First-principles data

compound  symmetry  functional  result
monoclinic AgBiGeTe$_{3}$  P2$_{1}$/m  r2SCAN+rVV10  per-atom electron population of the occupied Ag(4d) states 9.9; normalized first moment of the occupied Ag 4d projected density of states about E$_{F}$ -4.52 eV; per-atom electron population of the occupied Bi(6s) states 2.0; normalized first moment of the occupied Bi 6s projected density of states about E$_{F}$ -11.23 eV; per-atom electron population of the occupied Bi(6p) states 2.6; normalized first moment of the occupied Bi 6p projected density of states about E$_{F}$ -3.60 eV
LaEu2SnN  P4/mmm  r2SCAN+rVV10  per-atom electron population of the occupied La(5d) states 1.8; normalized first moment of the occupied La 5d projected density of states about E$_{F}$ -2.05 eV; per-atom electron population of the occupied La(4f) states 0.2; normalized first moment of the occupied La 4f projected density of states about E$_{F}$ -1.78 eV; per-atom electron population of the occupied Eu(5d) states 1.4; normalized first moment of the occupied Eu 5d projected density of states about E$_{F}$ -2.13 eV
BaCaCuGe2Si  Fmmm  r²SCAN  per-atom electron population of the occupied Ba(5p) states 6.0; normalized first moment of the occupied Ba 5p projected density of states about E$_{F}$ -13.40 eV; per-atom electron population of the occupied Cu(3d) states 9.8; normalized first moment of the occupied Cu 3d projected density of states about E$_{F}$ -3.30 eV; per-atom electron population of the occupied Ge(4s) states 1.5; normalized first moment of the occupied Ge 4s projected density of states about E$_{F}$ -8.57 eV
tetragonal Sc$_{6}$AgAl$_{2}$  P4$_{2}$/mnm  r²SCAN  per-atom electron population of the occupied Sc(3d) states 1.8; normalized first moment of the occupied Sc 3d projected density of states about E$_{F}$ -1.17 eV; per-atom electron population of the occupied Ag(4d) states 9.7; normalized first moment of the occupied Ag 4d projected density of states about E$_{F}$ -5.57 eV; per-atom electron population of the occupied Al(3p) states 2.8; normalized first moment of the occupied Al 3p projected density of states about E$_{F}$ -1.95 eV
C6H7BrClN  Pca21  r2SCAN+rVV10  per-atom electron population of the occupied Br(4p) states 5.7; Br 4p-band center vs. VBM (occupied states) -0.46 eV; per-atom electron population of the occupied Cl(3p) states 5.1; Cl 3p-band center vs. VBM (occupied states) -2.85 eV
orthorhombic FeCoNiPt  Pmmm  r²SCAN  per-atom electron population of the occupied Fe(3d) states 6.6; normalized first moment of the occupied Fe 3d projected density of states about E$_{F}$ -3.39 eV; per-atom electron population of the occupied Co(3d) states 7.7; normalized first moment of the occupied Co 3d projected density of states about E$_{F}$ -2.50 eV; per-atom electron population of the occupied Ni(3d) states 8.8; normalized first moment of the occupied Ni 3d projected density of states about E$_{F}$ -2.01 eV
tetragonal Zr$_{4}$RhGe  I422  r²SCAN  per-atom electron population of the occupied Zr(4d) states 3.0; normalized first moment of the occupied Zr 4d projected density of states about E$_{F}$ -1.66 eV; per-atom electron population of the occupied Rh(4d) states 8.3; normalized first moment of the occupied Rh 4d projected density of states about E$_{F}$ -3.17 eV; per-atom electron population of the occupied Ge(4s) states 1.3; normalized first moment of the occupied Ge 4s projected density of states about E$_{F}$ -9.21 eV
monoclinic La$_{2}$RhGa$_{2}$  C2/m  r²SCAN  per-atom electron population of the occupied Ga(4s) states 1.1; normalized first moment of the occupied Ga 4s projected density of states about E$_{F}$ -6.39 eV; per-atom electron population of the occupied Ga(4p) states 2.0; normalized first moment of the occupied Ga 4p projected density of states about E$_{F}$ -2.07 eV
orthorhombic TiV$_{2}$C$_{2}$  Immm  r²SCAN  per-atom electron population of the occupied Ti(3d) states 2.8; normalized first moment of the occupied Ti 3d projected density of states about E$_{F}$ -2.52 eV; per-atom electron population of the occupied V(3d) states 3.8; normalized first moment of the occupied V 3d projected density of states about E$_{F}$ -2.68 eV; per-atom electron population of the occupied C(2p) states 3.3; normalized first moment of the occupied C 2p projected density of states about E$_{F}$ -4.13 eV
EuMg5As4  P-3m1  r²SCAN  per-atom electron population of the occupied Eu(5d) states 1.5; per-atom electron population of the occupied Eu(4f) states 6.9; normalized first moment of the occupied Eu 4f projected density of states about E$_{F}$ -0.30 eV; per-atom electron population of the occupied As(4s) states 1.7; normalized first moment of the occupied As 4s projected density of states about E$_{F}$ -11.44 eV; per-atom electron population of the occupied As(4p) states 4.8
tetragonal Ti$_{2}$Co$_{2}$RhIrSi$_{2}$  P$\bar{4}$m2  r²SCAN  per-atom electron population of the occupied Ti(3d) states 2.9; normalized first moment of the occupied Ti 3d projected density of states about E$_{F}$ -3.15 eV; per-atom electron population of the occupied Co(3d) states 7.8; normalized first moment of the occupied Co 3d projected density of states about E$_{F}$ -2.82 eV; per-atom electron population of the occupied Rh(4d) states 8.3; normalized first moment of the occupied Rh 4d projected density of states about E$_{F}$ -4.09 eV
Ca2GeSi  Amm2  r²SCAN  per-atom electron population of the occupied Ge(4s) states 1.6; normalized first moment of the occupied Ge 4s projected density of states about E$_{F}$ -8.87 eV; per-atom electron population of the occupied Ge(4p) states 3.6; normalized first moment of the occupied Ge 4p projected density of states about E$_{F}$ -2.83 eV; per-atom electron population of the occupied Si(3p) states 3.6; normalized first moment of the occupied Si 3p projected density of states about E$_{F}$ -2.71 eV